Calculated properties

Within PBEsol, Ge2 O8 Si1 Zr1(010) surface in Cmmm, no. 65 (film thickness 9.6 Å) is found to have an electron affinity of 5.23 eV.
Measurements on In2O3 (Ia-3) find an electron affinity of 4.5 eV. Within TPSS, corundum-type In₂O₃(0001) surface in R3̄c, no. 167 (film thickness 9.7 Å) is found to have an electron affinity of 4.73 eV.
Within PBEsol, O3 Sc1 Y1(112̄0) surface in P3m1, no. 156 (film thickness 7.1 Å) is found to have an electron affinity of 1.60 eV.
Within PBEsol, the (100) surface of CuIn2PS2 in I-4m2 (8.0 Å film) is found to have an electron affinity of 4.51 eV.